{"formula": "Ni4Pt3Zn", "sg": "Pmma", "xc": "r²SCAN", "electric field gradient Vzz at Zn [×10²¹ V/m²]": 2.45, "asymmetry parameter η of the Zn EFG tensor": 0.01, "Zn quadrupolar coupling constant CQ (absolute value) [MHz]": 7.24, "highest ν_NQR(Zn) [MHz]": 2.17}
{"formula": "La4Mg3Ga", "sg": "P4/mmm, no. 123", "xc": "r²SCAN", "electric field gradient Vzz at Ga [×10²¹ V/m²]": -3.65, "asymmetry parameter η of the Ga EFG tensor": 0.00, "Ga quadrupolar coupling constant CQ (absolute value) [MHz]": 15.1, "highest ν_NQR(Ga) [MHz]": 7.54}